Computed values

* HgBr3 [C2]: HSE06 (remark: doubtful: it relaxed to a cell whose proportions differ from the given one's by over 8%) calculated minimum direct band gap 3.247 eV
* RbLiWO4 [I-4], using the CsLiWO4 cell parameters: GW (G0W0@r2SCAN) calculated minimum direct band gap 6.899 eV
* Ba2TiPdO6 [Fm-3m], using the Ba2ZrPdO6 cell parameters: rSCAN calculated minimum direct band gap 0.582 eV
* CsRbThSrS4 [P2/m]: r²SCAN calculated minimum direct band gap 2.695 eV
* LiSrAs [P63/mmc]: GW (G0W0@HSE06) calculated minimum direct band gap 2.301 eV
* 33R-silicon carbide: DD-RSH-CAM (remark: doubtful: the result may have an error that comes from the set-up or the analysis) calculated minimum direct band gap 5.448 eV; vs experiment: SiC (cubic, F-43m): smallest direct gap 6.0 eV (300 K)
* MgCd2S3 [P3m1], +3.6% biaxial strain in the (0001) plane: GLLB-SC calculated minimum direct band gap 2.847 eV
* YWN3 [R3c]: DSH+SOC calculated minimum direct band gap 2.405 eV